When the reaction Ru(tmm)(CO)3 → Ru(tmm)(CO)2* + CO (Ru(tmm)(CO)3 = tricarbonyl(trimethylenemethane)ruthenium) at a full inhibitor layer of (dimethylamino)trimethylsilane (bound by SiMe3(NMe2) + H* → SiC3H9* + C2H7N; 0.7 per nm²) on methylated a-SiO₂ (SiOCH model) with 2.8 Si-CH₃ and 1.4 OH per nm² (10 Pa gas pressure, 1.45 nm² cell) is calculated with transition-state theory on r2SCAN+rVV10 (remark: not checked against measurements; one patch of a glass that a learned potential made; the slab may have a lower form; with estimated vibrations), the Arrhenius E_a of the reaction from the adsorbed state at 250 °C is 1.86 eV, the log10 of the pre-exponential factor for the reaction from the adsorbed state in s⁻¹ at 250 °C is 13.1, the log k (base 10, k in s⁻¹) for the surface reaction from the adsorbed state at 250 °C is -4.9, the log10(k_−1/s⁻¹) for the reverse step at 250 °C is 10.9, the Arrhenius desorption energy E_des of the gaseous product, T = 250 °C is 0.19 eV and the log10 A (s⁻¹) for desorption of the gaseous product at 250 °C is 14.0.